## AgBO$_2$ (silver metaborate) (C2/c, #15), (0 0 1) facet, 5.7 Å film
r2SCAN+rVV10 results
ionization potential (IP): 6.61 eV

## ZrHgS$_2$(11$\bar{2}$0) (R$\bar{3}$m, #166), 5.4 Å film
r2SCAN meta-GGA results
ionization potential (IP): 5.11 eV

## In3GaSe3S, sheet
r2SCAN meta-GGA results
ionization potential (IP): 6.28 eV

## Ag2TeS2Se (Cmc21), (010) surface, 12.6 Å film
DFT (PBEsol) results
ionization potential (IP): 5.33 eV

## Mg$_2$ZnN$_2$(1 1 0) (I4/mmm, #139), 13.3 Å film
DFT-LDA results
ionization potential (IP): 4.46 eV

## Rb$_2$VF$_2$Br$_4$(1 0 1) (I4/mmm, #139), 11.6 Å film
r2SCAN meta-GGA results
ionization potential (IP): 6.43 eV

## anatase (titania), (1 1 0) facet, 6.7 Å film
r2SCAN meta-GGA results
ionization potential (IP): 6.81 eV
observed: TiO2 (anatase, I41/amd): ionisation energy = 7.3 eV (valence band maximum relative to vacuum)

## AgBS$_2$(0 0 1) (C2/c, #15), 11.6 Å film
LAK results
ionization potential (IP): 6.22 eV

## beta-potassium tetrahydroborate(1 0 0), 7.0 Å film
SG4 results
ionization potential (IP): 6.16 eV

## InAl$_3$N$_4$(11$\bar{2}$0) (R3m, #160), 8.0 Å film
DFT-LDA results
ionization potential (IP): 5.46 eV

## Li$_2$O (lithia) (P4$_2$/mnm, #136), (1 0 0) facet, 10.7 Å film
DFT-LDA results
ionization potential (IP): 3.52 eV

## CrSCl (chromium thiochloride) (P3m1, #156), sheet, 3 layers
DFT-LDA results
remark: doubtful
ionization potential (IP): 6.14 eV

## Bi$_3$SbTe$_6$(0 1 0) (P2$_1$/m, #11), 4.3 Å film
DFT-LDA results
ionization potential (IP): 5.19 eV

## In$_3$AlAs$_4$(11$\bar{2}$0) (P3m1, #156), 8.4 Å film
HISS results
ionization potential (IP): 5.83 eV

## AlSe, sheet
DFT (PBEsol) results
ionization potential (IP): 5.17 eV

## ZrRhAs(1 1 0) (F$\bar{4}$3m, #216), 8.5 Å film
r2SCAN+rVV10 results
ionization potential (IP): 3.98 eV